Computed values

- gaseous CuS⁺, triplet, cation of: copper monosulfide: r2SCAN-D4//ωB97X-D3(BJ) (remark: the singlet is spin-contaminated, so the true gap is probably about twice this) Eel(S = 0) − Eel(S = 1) 0.30 eV
- gaseous IrCl3Br⁻, triplet, anion of: bromotrichloroiridium: PBE0-D3(BJ)//ωB97X-D3(BJ) (remark: the singlet is spin-contaminated, so the true gap is probably about twice this) Eel(S = 0) − Eel(S = 1) 0.27 eV
- gaseous RuCp(CO)⁻, triplet, anion of: carbonyl(cyclopentadienyl)ruthenium: ωB97M-V//ωB97X-D3(BJ) (remark: the singlet is spin-contaminated, so the true gap is probably about twice this) Eel(S = 0) − Eel(S = 1) 0.18 eV
- gaseous IrF2Cl, name: chlorodifluoroiridium: ωB97M-V//ωB97X-D3(BJ) (remark: the singlet is spin-contaminated, so the true gap is probably about twice this) Eel(S = 0) − Eel(S = 1) 0.34 eV
- gaseous Sn(OH)⁻, triplet, anion of: hydroxotin: r2SCAN-D4//ωB97X-D3(BJ) (remark: the singlet is spin-contaminated, so the true gap is probably about twice this) Eel(S = 0) − Eel(S = 1) 0.17 eV
- gaseous MoI5⁺, triplet, rearranged, cation of: molybdenum pentaiodide: B2GP-PLYP-D3(BJ)//ωB97X-D3(BJ) (remark: the singlet is spin-contaminated, so the true gap is probably about twice this; a ground state's spin is unsure) Eel(S = 0) − Eel(S = 1) 0.04 eV
- gaseous MnH(CO)3, name: tricarbonylhydridomanganese: B2GP-PLYP-D3(BJ)//ωB97X-D3(BJ) (remark: a ground state's spin is unsure; spin-contaminated) Eel(S = 0) − Eel(S = 1) -0.39 eV, quintet–triplet electronic energy gap (EQ − ET) 0.92 eV
- gaseous RuHCl2⁺, triplet, cation of: dichlorohydridoruthenium: ωB97M-V//ωB97X-D3(BJ) (remark: the singlet is spin-contaminated, so the true gap is probably about twice this) Eel(S = 0) − Eel(S = 1) 0.28 eV